Simulation summary

Formula  Space group  System  Functional  Remark  ΔEB(Y 3d) w.r.t. perfect bulk (initial-state approx., 1 atom, 2.8 Å from defect center) [eV]  ΔEB(Y 3d) w.r.t. perfect bulk (initial-state approx., 1 atom, 3.0 Å from defect center) [eV]  ΔEB(Y 3d) w.r.t. perfect bulk (initial-state approx., 1 atom, 3.2 Å from defect center) [eV]  ΔEB(Y 3d) w.r.t. perfect bulk (initial-state approx., 1 atom, 3.7 Å from defect center) [eV]  ΔEB(Y 3d) w.r.t. perfect bulk (initial-state approx., 1 atom, 3.8 Å from defect center) [eV]  ΔEB(Y 3d) w.r.t. perfect bulk (initial-state approx., 1 atom, 3.9 Å from defect center) [eV]
cubic Y2O3  Ia-3, no. 206  nitrogen–silicon defect pair (N_O–Si_Y), q = +2, 6-fold coordinated Y site, host Y–O bond lengths 2.25–2.33 Å  r2SCAN  such values missed their lab check, which had only other elements  0.47  0.67  0.83  0.68  1.03  0.71